Within HISS, FeGa12Ru3 (space group Amm2, no. 38) is found to have a softest optical mode frequency at q = 0 (negative if unstable) of 74.73 cm^-1.
Hf3Se5SnTe3 (space group P3m1, no. 156) was studied in rVV10, where its softest optical mode frequency at q = 0 (negative if unstable) equals 11.97 cm^-1.